Calculated properties

HSE06 (partly with r2SCAN force constants) + T-matrix and Boltzmann transport predicts that carbon-site niobium (Nb_{C}) in 4H-SiC [P6_3mc, hexagonal] (4H polytype, quasi-cubic (k) C site, charge +1, Nb relaxed off the site, no free-carrier scattering, 1e20 defects/cm³, averaged over directions) (remark: the same calculation in r2SCAN missed its lab check on dopants that give free carriers; the defect's scattering is probably a little low; from a small supercell, whose images affect the defect strongly) has a lattice thermal conductivity κL at room temperature including only the force-constant perturbation of the defect of 223 W m⁻¹ K⁻¹.